HfZrO4 (Pc), Ta on Hf's site next to Y on Zr's site, polar orthorhombic phase, Hf and Zr in alternate (001) planes, charge +1, spin 1/2, about C1 symmetry, nucleus: Y with 8 O at 2.19 to 3.02 Å, part of the defect, 2.38 Å from the atom with the most spin by HSE06 (remark: a lower, rearranged state exists; the isotropic part lacks core polarization) -> smallest-magnitude principal component of A(⁸⁹Y) 0.34 MHz, ⁸⁹Y HFC principal value (middle in magnitude) 1.91 MHz, yttrium-89 principal hyperfine coupling of greatest magnitude 2.02 MHz
bixbyite Y2O3, F–F defect pair (F_O–F_O), charge -1, spin 1/2, about C1 symmetry, nucleus: Y with 6 O at 2.25 to 2.37 Å, 3.67 Å from the atom with the most spin by HSE06 (remark: hardly checked against measurements for such a metal; the orbital term is left out, and may be large; the isotropic part lacks core polarization) -> smallest-magnitude principal component of A(⁸⁹Y) -15.9 MHz, ⁸⁹Y HFC principal value (middle in magnitude) -16.8 MHz, yttrium-89 principal hyperfine coupling of greatest magnitude -25.0 MHz